Simulation summary

InGaSSe (space group P-6m2) / PBE+D3(BJ) / bulk elastic modulus 30 GPa
Te (space group Pm-3m) / SevenNet-l3i5 (machine-learned potential) / bulk elastic modulus 46 GPa [experiment: Te (P3121): bulk modulus = 24 GPa]